First-principles data

tetragonal TiTaN2 (I41/amd, #141), interstitial chromium diffusion, chemically ordered alloy | r2SCAN meta-GGA | Bader charge of Cr in the lowest-energy configuration 0.47 e | magnetic moment of the chromium atom in the minimum-energy configuration 0 μ_B | ΔV_rel (ground state) 18.1 Å^3 | minimum Cr-N distance in the ground state 1.91 Å | minimum Cr-Ti distance in the ground state 2.07 Å | minimum Cr-Ta distance in the ground state 2.46 Å
trigonal Ta2C (P-3m1, #164), Cr_Ta | r2SCAN meta-GGA | q_Bader(Cr) 0.76 e | μ(Cr) 2.13 μ_B | defect relaxation volume -3.7 Å^3 | shortest chromium-carbon distance 2.12 Å
hexagonal TaSi2 (P6222, #180), interstitial chromium diffusion | r2SCAN meta-GGA | Bader charge of Cr in the lowest-energy configuration -0.59 e | magnetic moment of the chromium atom in the minimum-energy configuration 0 μ_B | ΔV_rel (ground state) 16.8 Å^3 | minimum Cr-Si distance in the ground state 2.14 Å | minimum Cr-Ta distance in the ground state 2.59 Å
Ni3Si (Pm-3m), Cr on Si's site | r2SCAN meta-GGA | q_Bader(Cr) 0.88 e | μ(Cr) 2.15 μ_B | defect relaxation volume 2.2 Å^3 | shortest chromium-nickel distance 2.47 Å
tetragonal TiAlN2 (I41/amd, #141), interstitial chromium diffusion, chemically ordered alloy | r2SCAN meta-GGA | Bader charge of Cr in the lowest-energy configuration 0.10 e | magnetic moment of the chromium atom in the minimum-energy configuration 0 μ_B | ΔV_rel (ground state) 20.6 Å^3 | minimum Cr-N distance in the ground state 1.83 Å | minimum Cr-Al distance in the ground state 2.09 Å | minimum Cr-Ti distance in the ground state 2.25 Å